First-principles data

crystal; space group; system; method; remark; result
RuNi4Al5; C2/m, monoclinic; -; DFT (r2SCAN); -; "a 12.33 angstrom; cell length b 4.071 angstrom; unit-cell parameter c 5.016 angstrom; density 6.464 g/cm3; mean nearest-neighbour distance 2.468 angstrom; conventional-cell β 106.1 degrees"
scheelite gadolinium niobate; -; -; DFT-PBEsol; -; V/N 12.5 Å³/atom
MgAg8In2; C2/m, monoclinic; -; PET-OMat-S (machine-learned potential); -; formation energy per atom -0.09 eV/atom
Co2Ag; P-3m1, trigonal; (10-10) facet, 9.1-Å-thick slab; DFT (r2SCAN); -; "mean nearest-neighbour distance 2.465 angstrom; vertical distance between the film's topmost and bottommost nuclei 8.377 angstrom; minimum distance between any two atoms 2.362 angstrom"
CaInO2Cl; C2/m, monoclinic; -; MACE-MPA-0+D3(BJ) (machine-learned potential); without LO-TO splitting; maximum zone-center phonon frequency (no LO-TO splitting) 559 1/cm
Pt2B; P63/mmc, hexagonal; Mg-for-Pt substitution, 1/16 substitution; PET-MAD-S 1.6 (machine-learned potential); -; substitution energy E_sub -1.14 eV
NbW2Mo; Immm, orthorhombic; (010) facet, 9.0-Å-thick slab; HISS; doubtful: it includes the strain energy of another functional's geometry; surface energy 3.59 J/m^2
ordered Sn0.25Ge0.75; Cmcm, orthorhombic; neutral Sn vacancy, 32-atom supercell; DFT (r2SCAN); -; "avg. 1NN radial relaxation around the defect (+ outward, − inward) -0.134 angstrom; largest host-atom relaxation distance 0.506 angstrom"
Bi3S4; R-3m; P substituting for S (3-fold site), 1 in 16; HSE06+D3(BJ); -; mean density of states in a window of roughly ±0.4 eV centred on EF 0.264 states/eV per atom
YScCu2Ga2; P-3m1, trigonal; -; DFT-PBEsol; -; bulk modulus 98 GPa
V12Pt3As; Pmmm, orthorhombic; neutral vanadium vacancy (site 4 of 5), supercell size: 32 atoms, reference: pure elements; r2SCAN+SOC; -; E_form 2.46 eV
Na3Sr3Sb2Bi; P-62m, hexagonal; (10-10) facet, 7.1-Å-thick slab; DFT (r2SCAN); -; surface energy 0.68 J/m^2
MgScCrS4; Imma, orthorhombic; Ti-for-Sc substitution, 1/4 substitution; DFT (r2SCAN); -; "total magnetic moment per cell 13 μ_B; maximum local spin moment 2.931 μ_B"
CoNi3Cu4; R3m, rhombohedral; -; DFT (r2SCAN); -; formation energy per atom 0.05 eV/atom
CdMg3ZnO5; P1; -; DFT-PBEsol; -; "energy at which optical absorption first reaches 10 per micrometre 3.033 eV; optical reflectance for 589 nm light 13.69 %; index of refraction at 589 nm 2.141; extinction coefficient at 589 nm 0.238; index of refraction at 193 nm 2.049; extinction coefficient at 193 nm 0.572"
NbWMo4; Cmm2, orthorhombic; -; MACE-MPA-0 (machine-learned potential); -; bulk modulus 302 GPa